{"compound": "tetragonal Be16 Se19 Zn4", "space_group": "I-4", "system": "neutral Zn monovacancy, zinc chemical potential at its upper limit", "method": "r2SCAN+rVV10", "E_f [eV]": 3.27}
{"compound": "orthorhombic Ag1 Ba1 Sc1 Te3", "space_group": "Cmcm", "system": "neutral Ag monovacancy, silver chemical potential at its upper limit", "method": "r2SCAN+rVV10", "E_f [eV]": 0.24}
{"compound": "triclinic B8 Cr3 Ni1 O24 Ru4", "space_group": "P1", "system": "neutral O monovacancy, oxygen chemical potential at its upper limit", "method": "r2SCAN", "E_f [eV]": 3.70}
{"compound": "CuMoO4-III", "space_group": "P-1", "system": "neutral O vacancy, O-rich", "method": "r2SCAN", "E_f [eV]": 2.57}
{"compound": "monoclinic Al6 Co8 Lu1 Y9", "space_group": "Pm", "system": "neutral Y monovacancy, yttrium chemical potential at its upper limit", "method": "r2SCAN", "E_f [eV]": 1.23}
{"compound": "Li4Cr2Si3O10", "space_group": "C2/c", "system": "neutral O vacancy, O-rich", "method": "r2SCAN+U", "E_f [eV]": 5.67}
{"compound": "orthorhombic Li1 Mo1 O2", "space_group": "Pmmn", "system": "neutral Mo monovacancy, molybdenum chemical potential at its upper limit", "method": "r2SCAN+U", "E_f [eV]": 1.80}
{"compound": "orthorhombic Al1 Cs1 Ge1 O4", "space_group": "Pna2_1", "system": "neutral O monovacancy, oxygen chemical potential at its upper limit", "method": "r2SCAN", "E_f [eV]": 4.38}
{"compound": "triclinic Cs9 K3 Mn2 O24 W4", "space_group": "P1", "system": "neutral O monovacancy, oxygen chemical potential at its upper limit", "method": "r2SCAN+U", "E_f [eV]": 1.73}
{"compound": "chalcopyrite zinc tin diphosphide", "system": "neutral Zn monovacancy, zinc chemical potential at its upper limit", "method": "r2SCAN", "E_f [eV]": 3.29}
{"compound": "zircon-type bismuth vanadium tetraoxide", "system": "neutral vanadium monovacancy, vanadium chemical potential at its upper limit", "method": "r2SCAN", "E_f [eV]": 11.65}
{"compound": "tetragonal N18 Ni1 Ti17", "space_group": "P4/mmm", "system": "neutral N monovacancy, nitrogen chemical potential at its upper limit", "method": "r2SCAN", "E_f [eV]": 1.82}